The recoil ejection of F from the surface of p(2×2)-reconstructed Si(100) slab (initially adsorbate-free, tilted dimers) with F added at a surface density of 3.4 nm⁻² (topmost F, bonded to 1 surface Si atom, initial velocity along the outward normal, 1.18 nm² supercell, T = 0 K) was studied in r2SCAN (remark: this method missed its lab check on differences between elements' cohesive energies), where its unrelaxed binding energy of F (cost of removal as a neutral atom, all atoms fixed) equals 5.75 eV.